With PBEsol, we obtain for Hf2ZrCN2 (space group C2/m, No. 12) (chemically ordered, Immm) (remark: doubtful: it includes the strain energy of another functional's geometry) an energy relative to the C2 order of 0.996 meV/atom. Calculations on Nb4AsP3 (space group P1, No. 1) with PBE yield an energy relative to the C2 order of -3.371 meV/atom. Calculations on Li2TaNbO6 (lithium tantalum niobium oxide) (space group C2/c, No. 15) with HSE06 (remark: doubtful: it includes the strain energy of another functional's geometry) yield an energy relative to the C2 order of 0.216 meV/atom. Calculations on Ag2Ga2SeS3 (space group P1, No. 1) (ordered, space group P1, 50% unlike pairs) with MACE-MPA-0 (machine-learned potential) yield an energy relative to the C2 order of 143.3 meV/atom. With PBE, we obtain for InGaAs2 (indium gallium arsenide) (space group P1, No. 1) an energy relative to the C2 order of 0.169 meV/atom. With PBEsol, we obtain for TaNb3P4 (tantalum niobium phosphide) (space group Cc, No. 9) (ordered, space group Cc, 50% unlike pairs) an energy relative to the C2 order of 0.158 meV/atom. Calculations on In2Ga2AlSb5 (indium gallium aluminum antimonide) (space group C2221, No. 20) with PBEsol (remark: doubtful: it relaxed to a cell whose proportions differ from the given one's by over 8%) yield an energy relative to the C2 order of 0.355 meV/atom. Calculations on TaNbP2 (tantalum niobium phosphide) (space group P1, No. 1) with revPBE (remark: doubtful: it includes the strain energy of another functional's geometry) yield an energy relative to the C2 order of -0.252 meV/atom. With HSE06, we obtain for ScInSi2O7 (space group C2/m, No. 12) (remark: doubtful: it includes the strain energy of another functional's geometry) an energy relative to the C2 order of -1.339 meV/atom.